DFT results

formula; system; functional; remark; result
clean W(110); band of the antisymmetric W-C stretch of C bonded to O, Ru and three W (one mode per cell) at the reacting site after the step Ru(dmbd)(CO)3 → Ru(dmbd)(CO)2* + CO* (dmbd = 2,3-dimethylbutadiene), 1.1 nm² surface cell; r2SCAN+rVV10; "such values missed their lab check in r2SCAN+rVV10; the product may have lower forms"; "harmonic wavenumber 466 cm-1; harmonic wavenumber with D in place of H 469 cm-1"
hydroxylated α-Al2O3(0001), with 15.3 bridging OH per nm²; gain peak (mostly the bend of OH bonded to three Al) in the infrared difference spectrum (after less before, reacting groups only, field normal to the surface, 20 cm-1 line width) of the step O-SiMe3* + AlMe3 → O-AlMe2* + SiMe4 (earlier: SiMe3(NMe2) binds at O-H and loses NMe2 as HNMe2), 1.4 nm² cell; r2SCAN+rVV10; "such values missed their lab check in r2SCAN+rVV10; the product may have lower forms"; harmonic wavenumber 1266 cm-1
cubic Y2O3; Ge–Si defect pair (Ge_Y–Si_Y), charge -2, C1 symmetry, local vibrational mode: the 2nd highest of 3, mainly a stretch of O-Si; PBEsol at r2SCAN's lattice; its lab check passed, but had no case like this; harmonic wavenumber 733 cm-1
Ru(0001), with a quarter layer of O in hcp hollows (2×2); band of the scissor of CH2 bonded to C and Zn (one mode per cell) at the reacting site after the step ZnEt2 → ZnEt* + Et*, 1.0 nm² cell; PBEsol; "such values missed their lab check in r2SCAN+rVV10; the product may have lower forms"; harmonic wavenumber 1378 cm-1
α-cristobalite SiO2(101) with 4.9 single silanols per nm²; "gain peak (mostly the C-C stretch of CH3 bonded to C; the lower in wavenumber of 2 such) in the infrared difference spectrum (after less before, reacting groups only, field normal to the surface, 20 cm-1 line width) of the step O-H* + Hf(NEt2)4 → O-Hf(NEt2)3* + HNEt2, 1.6 nm² cell"; r2SCAN+rVV10; "such values missed their lab check in r2SCAN+rVV10; the product may have lower forms"; harmonic wavenumber 1025 cm-1
clean Cu(100); band of the Mo-O stretch of O bonded to two Cu and Mo (one mode per cell) at the reacting site after the step MoO2Cl2 → MoO2Cl* + Cl*, 1.0 nm² surface cell; PBEsol; "such values missed their lab check in r2SCAN+rVV10; the product may have lower forms"; harmonic wavenumber 739 cm-1
AlN(10-10), with one OH on each top Al and one H on each top N; band of the antisymmetric Al-N stretch of NH bonded to three Al (one mode per cell) at the reacting site before the step O-H* + HfCl4 → O-HfCl3* + HCl, 0.9 nm² cell; HSE06-D3(BJ); less sure, as it couples to atoms that were held; harmonic wavenumber 661 cm-1
cubic (zinc-blende) ZnS(110) with H2S adsorbed two-thirds molecularly and one-third dissociatively as SH and H, at one molecule per surface Zn site; band of the S-H stretch of weakly hydrogen-bonded SH bonded to three Zn (one mode per cell) at the reacting site after the step S-H* + HfCl4 → S-HfCl3* + HCl, 1.2 nm² surface cell; PBEsol; the product may have lower forms; harmonic wavenumber 2218 cm-1